DFT results

HSE06 predicts that Sn on C's site in 3C-SiC (F-43m) (charge +2, 2 unpaired electrons) (remark: rough, as its electronic state depends on the k-points) has a distance from Sn to Si (the nearest Si) of 2.33 Å, a stretching force constant between Sn and Si (the nearest Si) of 15.6 eV/Å², a distance from Sn to Si (the 2nd to 4th nearest Si) of 2.33 Å and a stretching force constant between Sn and Si (the 2nd to 4th nearest Si) of 13.6 eV/Å².